compound; space group; case; lab value; method; remark; calculated band gap [eV]
BaPd2O3; Cmmm; -; -; HSE; -; 1.14
PtSi₂P₂; C2/c, monoclinic; -; -; HSE; -; 0.00
Li₅Zn₂Ni₃In₅O₁₅; Cmcm, orthorhombic; -; -; HSE; -; 2.87
AcVO₄; P2₁/c, monoclinic; -; -; HSE; -; 5.37
Ba₆Sn₂NH; Fm3̄m, cubic; -; -; r²SCAN; -; 0.00
Ru₂B; P4₂/mnm, tetragonal; -; -; HSE; -; 0.00
zinc-blende GaSb; F4̄3m, cubic; -; band gap = 0.75 eV (zincblende, 300 K); HSE; -; 0.88
LiGaGeSe₄; I4̄, tetragonal; -; -; r²SCAN+rVV10; -; 1.15
SrZn₂F₆; P3̄1m, trigonal; -; -; r²SCAN; -; 5.37
Sn₄As₃Se; R3̄m, rhombohedral; -; -; r²SCAN; -; 0.00
OsAsSe; P2₁/c, monoclinic; -; -; HSE; -; 1.91
Hf3ZrO8; P-42m; -; -; GGA-PBEsol; -; 4.37
TlSc₃Te₅; C2/m, monoclinic; -; -; HSE; -; 1.13
ZrI2; Pmn21; -; band gap = 0.1 eV (β (WTe2 type), approximate, electrical); HSE; -; 0.72
Ba₃TeO₆; P1̄, triclinic; -; -; an optimally tuned hybrid with spin-orbit coupling; -; 5.89
AlC₂P; Pmc2₁, orthorhombic; -; -; r²SCAN; -; 1.83
BaCd₂Sb₂; I4₁/amd, tetragonal; -; -; r²SCAN; -; 0.71
Cu₂AgSnP₇; P1̄, triclinic; -; -; HSE; -; 1.09
Rb₇Na₃Er₄GeF₂₄; R3, rhombohedral; -; -; r²SCAN+rVV10; 4f levels left out; 5.62
LiTiPtGa; F4̄3m, cubic; start: r²SCAN; -; GW (G0W0 from r²SCAN); -; 1.40
PbYBiZrO₆; P4bm, tetragonal; -; -; HSE; -; 2.77
BaBi₂OF₁₀; P1, triclinic; spin-paired calculation; -; r²SCAN+rVV10; -; 2.39
AlSeBr; P63mc; -; -; r²SCAN+rVV10; -; 3.21
Ga₂GeSe; I4̄2d, tetragonal; -; -; HSEsol; -; 1.23